Simulation summary

1. skippenite (Bi2Se2Te) (space group R-3m), +1.6% uniaxial strain along [11-20], other dimensions held: PBE+D3(BJ) mean distance to the nearest neighbour 2.947 Å, shortest distance from Bi to its first shell of neighbours 2.877 Å, longest distance from Bi to its first shell of neighbours 3.236 Å
2. TaSiC<sub>2</sub> (space group P3m1, No. 156), under +2.25% shear between [11-20] and [1-100]: DFT-PBEsol mean distance to the nearest neighbour 1.950 Å, shortest distance from Ta to its first shell of neighbours 2.044 Å, longest distance from Ta to its first shell of neighbours 2.161 Å
3. AgScRb<sub>2</sub>Br<sub>6</sub> (space group Fm-3m, No. 225), +4.5% equibiaxial strain in (111), other strain components zero: DFT-PBE mean distance to the nearest neighbour 2.968 Å, shortest distance from Sc to its first shell of neighbours 2.704 Å, longest distance from Sc to its first shell of neighbours 2.704 Å
4. WVZr<sub>2</sub>Se<sub>8</sub>, two-dimensional structure, +2.4% in-plane biaxial strain: DFT-PBEsol (remark: not the ground state) mean distance to the nearest neighbour 2.567 Å, height between the outermost atoms 3.245 Å, shortest distance from V to its first shell of neighbours 2.537 Å, longest distance from V to its first shell of neighbours 2.547 Å
5. WSSe (space group P-6m2, No. 187), +4.5% equibiaxial strain in (0001), other strain components zero: PBE+D3(BJ) mean distance to the nearest neighbour 2.494 Å, shortest distance from W to its first shell of neighbours 2.448 Å, longest distance from W to its first shell of neighbours 2.559 Å
6. double perovskite TiLa<sub>2</sub>MgO<sub>6</sub>, +3% equibiaxial strain in (001), other strain components zero: DFT-PBE mean distance to the nearest neighbour 2.108 Å, shortest distance from Ti to its first shell of neighbours 1.993 Å, longest distance from Ti to its first shell of neighbours 2.036 Å
7. Ga<sub>3</sub>In<sub>2</sub>P<sub>2</sub>As<sub>3</sub> (space group Imm2, No. 44), -4.5% [001] uniaxial strain, lateral dimensions fixed: DFT-PBEsol mean distance to the nearest neighbour 2.413 Å, shortest distance from Ga to its first shell of neighbours 2.363 Å, longest distance from Ga to its first shell of neighbours 2.427 Å
8. RbO<sub>3</sub>Br (space group R3m, No. 160), lattice fixed to that of CsO<sub>3</sub>Br: DFT-PBEsol mean distance to the nearest neighbour 1.970 Å, mean distance from the Rb site to its 12 nearest neighbours 3.317 Å
9. TaNbMo2P4 (space group Amm2), +3% biaxial strain in the (001) plane, other dimensions held: DFT (r2SCAN) mean distance to the nearest neighbour 2.527 Å, shortest distance from Nb to its first shell of neighbours 2.563 Å, longest distance from Nb to its first shell of neighbours 2.581 Å
10. TiS<sub>2</sub> (titanium(IV) sulfide), two-dimensional structure, lattice fixed to that of ZrS<sub>2</sub>: DFT (r2SCAN) mean distance to the nearest neighbour 2.491 Å, height between the outermost atoms 2.584 Å, mean distance from the Ti site to its 6 nearest neighbours 2.491 Å
11. MnKP (space group P4/nmm, No. 129), +3% equibiaxial strain in (001), other strain components zero: DFT-PBE (remark: not the ground state) mean distance to the nearest neighbour 2.639 Å, shortest distance from Mn to its first shell of neighbours 2.289 Å, longest distance from Mn to its first shell of neighbours 2.289 Å
12. Ba2BiSbO6 (space group P4/mmm), +1.2% shear strain between [001] and [110]: DFT-PBEsol mean distance to the nearest neighbour 2.279 Å, shortest distance from Bi to its first shell of neighbours 2.149 Å, longest distance from Bi to its first shell of neighbours 2.273 Å
13. NbTi<sub>4</sub>N<sub>5</sub> (space group R-3m, No. 166), lattice fixed to that of Hf<sub>4</sub>NbN<sub>5</sub>: DFT (r2SCAN) mean distance to the nearest neighbour 2.235 Å, mean distance from the Ti site to its 6 nearest neighbours 2.235 Å
14. LiFePO<sub>4</sub> (LFP) (space group Pnma, No. 62), -3% equibiaxial strain in (001), other strain components zero: DFT-PBEsol (remark: not the ground state) mean distance to the nearest neighbour 1.677 Å, shortest distance from P to its first shell of neighbours 1.526 Å, longest distance from P to its first shell of neighbours 1.563 Å
15. Tl<sub>2</sub>V<sub>3</sub>La<sub>3</sub>C<sub>2</sub> (space group P-4m2, No. 115), lattice fixed to that of Sc<sub>3</sub>V<sub>3</sub>Tl<sub>2</sub>C<sub>2</sub>: DFT-PBE (remark: doubtful) mean distance to the nearest neighbour 2.253 Å, mean distance from the La site to its 2 nearest neighbours 2.297 Å
16. Zn<sub>5</sub>V<sub>4</sub> (space group I4/mmm, No. 139), +1.6% equibiaxial strain in (001), other strain components zero: DFT-PBEsol mean distance to the nearest neighbour 2.550 Å, shortest distance from V to its first shell of neighbours 2.521 Å, longest distance from V to its first shell of neighbours 3.162 Å